Computed values

crystal	symmetry	system	functional	remark	result
Cs$_2$SnPbCl$_6$	P4/mmm, #123	+1% (001) biaxial strain	HSE06	-	calculated smallest direct gap 1.781 eV
rock-salt CdTe	Fm-3m	-	PBE+SOC	-	density of states within about 0.2 eV of the Fermi level 0.440 states/eV per atom; mean Fermi velocity 4.722 10⁵ m/s
ZrWAlC	P$\bar{3}$m1, #164	P3m1 site ordering, fraction of unlike pairs = 17%	SevenNet-l3i5 (machine-learned potential)	-	transverse speed of sound in a polycrystal 2.524 km/s; elastic Debye temperature 336.2 K
YScN$_2$	P4/mmm, #123	-	HSE06	-	calculated smallest direct gap 0.953 eV
AlB$_5$N$_6$	Amm2, #38	-	rev-vdW-DF2	-	calculated band gap 2.3 eV
ordered Ga$_{0.5}$In$_{0.5}$Bi	P3m1, #156	-	PET-MAD-S 1.6 (machine-learned potential)	-	lowest optical phonon at the zone centre (negative if imaginary) 27.14 cm⁻¹
Bi$_2$SbTe$_3$	P3m1, #156	-2% (0001) biaxial strain	RPBE+D3	doubtful: the gap is so narrow that the bands may be crossed or inverted	calculated band gap 0.1 eV
CsBa$_2$PI$_2$	P$\bar{6}$m2, #187	-	PBEsol+D3(BJ)	doubtful	hole mass (harmonic mean over directions) 2.255 m_e
SnSi$_2$CGe$_2$	I$\bar{4}$m2, #119	+1.6% (001) biaxial strain	PBEsol	-	lattice constant a 3.740 Å; lattice constant c 16.44 Å; density 4.798 g/cm³; mean distance to the nearest neighbour 2.255 Å; shortest distance from C to its first shell of neighbours 2.084 Å; longest distance from C to its first shell of neighbours 2.084 Å
ordered Mg$_{0.375}$Zn$_{0.625}$S$_{0.5}$Se$_{0.5}$	Pm, #6	uniaxial strain ε = -0.75% along [010]	PBEsol	-	volume 22 Å³ per atom
Ru$_2$CoPtSi$_8$	R$\bar{3}$m, #166	-	PBE	-	calculated band gap 0.0 eV
AlBN$_2$	Amm2, #38	-	r2SCAN+rVV10	doubtful: it includes the strain energy of another functional's geometry	formation energy -0.9 eV per atom